Task: estimate the ωB97M-V with measured sublimation enthalpies result for the reaction Ru(EtCp)(dmpd)(g) + 28 N2O(g) → Ru(s) + 14 CO2(g) + 10 H2(g) + 28 N2(g) (dmpd: 2,4-dimethylpentadienyl) (remark: this method missed its lab check).
Answer: enthalpy of reaction at 298 K -83.17 eV

Task: estimate the ωB97M(2) with measured sublimation enthalpies result for the net process consuming one MoOCl$_4$(g) and 4/3 NH$_3$(g) and producing 2/3 N$_2$(g), 1/2 O$_2$(g) and 4 HCl(g) per atom of solid Mo deposited (remark: the same calculation in ωB97M-V missed its lab check).
Answer: enthalpy of reaction at 298 K 2.73 eV

Q: What does CCSD(T) with measured sublimation enthalpies and rev-vdW-DF2's formation energy of the solid give for the reaction 2 Ni(CH2CHCH2)2(g) + 6 Al(CH3)2Cl(g) → Ni2Al3(s) + 3 Al(CH3)Cl2(g) + 21/2 C2H2(g) + 13 H2(g)?
A: The enthalpy of reaction at 298 K is 20.66 eV.

Task: estimate the ωB97M(2) with measured sublimation enthalpies and rev-vdW-DF2's formation energy of the solid result for the reaction Ti(CH3)Cl3(g) + 3 Al(CH3)3(g) → Al3Ti(s) + 7/2 C2H6(g) + 3 CH3Cl(g) (remark: the same calculation in ωB97M-V missed its lab check).
Answer: enthalpy of reaction at 298 K 0.72 eV

Task: estimate the ωB97M(2) with measured sublimation enthalpies and rev-vdW-DF2's formation energy of the solid result for the reaction Rh(C2H4)2Cp(g) + 3/2 Al(CH3)2Cl(g) → RhAl(s) + 1/2 AlCl3(g) + CpH(g) + 2 C2H4(g) + 3/2 C2H2(g) + 5/2 H2(g) (remark: the same calculation in ωB97M-V missed its lab check).
Answer: enthalpy of reaction at 298 K 2.99 eV

Task: estimate the CCSD(T) with measured sublimation enthalpies and rev-vdW-DF2's formation energy of the solid result for the reaction 2 Ru(EtCp)2(g) + 3 SiH2I2(g) → Ru2Si3(s) + 4 cyclo[C(CHCH3)CHCHCHCH](g) + 5 H2(g) + 3 I2(g).
Answer: enthalpy of reaction at 298 K 6.16 eV

Task: estimate the ωB97M(2) with measured sublimation enthalpies and rev-vdW-DF2's formation energy of the solid result for the reaction Ni(CH2CHCH2)Cp(g) + 1/3 Si3H8(g) → NiSi(s) + 8/5 CpH(g) + 23/15 H2(g) (remark: the same calculation in ωB97M-V missed its lab check).
Answer: enthalpy of reaction at 298 K -0.22 eV

Task: estimate the ωB97M(2) with measured sublimation enthalpies and rev-vdW-DF2's formation energy of the solid result for the reaction 3 Rh(acac)(CO)2(g) + 4 SiH4(g) → Rh3Si4(s) + 3 CH3CCH(g) + 3 CH2CO(g) + 6 CO(g) + 13/2 H2(g) + 3 H2O(g) (acac: acetylacetonate) (remark: the same calculation in ωB97M-V missed its lab check).
Answer: enthalpy of reaction at 298 K 5.05 eV

Q: What does CCSD(T) with measured sublimation enthalpies give for the reaction Rh(EtCp)(cod)(g) + 67/2 N2O(g) → Rh(s) + 15 CO2(g) + 7 H2(g) + 67/2 N2(g) + 7/2 H2O(g) (cod: 1,5-cyclooctadiene)?
A: The enthalpy of reaction at 298 K is -101.09 eV.

Task: estimate the ωB97M-V with measured sublimation enthalpies and rev-vdW-DF2's formation energy of the solid result for the reaction Ni(Me-amd)2(g) + 2/3 Si3H8(g) → NiSi2(s) + 2 CH3NC(CH3)NCH2(g) + 11/3 H2(g) (Me-amd: N,N'-dimethylacetamidinate) (remark: this method missed its lab check).
Answer: enthalpy of reaction at 298 K -0.20 eV

Task: estimate the ωB97M(2) with measured sublimation enthalpies and rev-vdW-DF2's formation energy of the solid result for the reaction MoOCl4(g) + 5 SiH3N(CH3)2(g) → MoSi2(s) + 5 CH3NCH2(g) + 2 SiCl2(g) + SiO(g) + 10 H2(g) (remark: the same calculation in ωB97M-V missed its lab check).
Answer: enthalpy of reaction at 298 K 6.04 eV

Task: estimate the ωB97M(2) with measured sublimation enthalpies and rev-vdW-DF2's formation energy of the solid result for the reaction 1/2 [CoCl2]2(g) + 3 SiH3CH3(g) → CoSi2(s) + SiCl2(g) + 3 H2(g) + 3 CH4(g) (remark: the same calculation in ωB97M-V missed its lab check).
Answer: enthalpy of reaction at 298 K -2.54 eV

Task: estimate the CCSD(T) with measured sublimation enthalpies result for the reaction Ir(Me-amd)(CO)2(g) + 1/2 O3(g) → Ir(s) + CH3NC(CH3)NCH2(g) + 2 CO(g) + 1/2 O2(g) + 1/2 H2O(g) (Me-amd: N,N'-dimethylacetamidinate).
Answer: enthalpy of reaction at 298 K -0.01 eV

Task: estimate the CCSD(T) with measured sublimation enthalpies and rev-vdW-DF2's formation energy of the solid result for the reaction RhH(PF3)4(g) + SiH2Cl2(g) → RhSi(s) + 4 PF3(g) + 1/2 H2(g) + 2 HCl(g).
Answer: enthalpy of reaction at 298 K 1.58 eV

Task: estimate the ωB97M-V with measured sublimation enthalpies and rev-vdW-DF2's formation energy of the solid result for the gas-to-solid reaction forming one WSi$_2$(s) from WCl$_6$(g) and 5/3 Si$_3$H$_8$(g), with 3 SiCl$_2$(g) and 20/3 H$_2$(g) as by-products (remark: this method missed its lab check).
Answer: enthalpy of reaction at 298 K -2.74 eV

Task: estimate the ωB97M(2) with measured sublimation enthalpies and rev-vdW-DF2's formation energy of the solid result for the reaction Ru(acac)2(CO)2(g) + 4/3 Al(CH3)3(g) → RuAl(s) + 1/3 Al(acac)(CH3)2(g) + 5/3 CH3CCC(CH3)O(g) + 17/6 CO(g) + 5/2 CH4(g) + 5/6 H2O(g) (acac: acetylacetonate) (remark: the same calculation in ωB97M-V missed its lab check).
Answer: enthalpy of reaction at 298 K 2.42 eV